DFT results

compound & system & theory & height of its centre of mass above the sheet's mid-plane [Å] & COM-to-defect-center distance projected onto the sheet plane [Å] & tilt angle of the molecular axis from the sheet normal [°] & molecular Bader charge [e] & shortest contact distance d_min from O in the molecule to H in the sheet [Å] & longest C-O bond length in the molecule [Å] \\
\hline
isolated CO2 molecule on free-standing 1L h-BN with an 16-atom pyrene-type pore whose 10 rim atoms are each bonded to one H & at the permeation transition state, relaxed defect with two inequivalent sides, one labeled upper & r2SCAN+rVV10 & -1.02 & 0.67 & 36 & -0.01 & 2.40 & 1.170 \\